KEuSiS4 in P21
functional: rVV10
formation energy: -1.4 eV/atom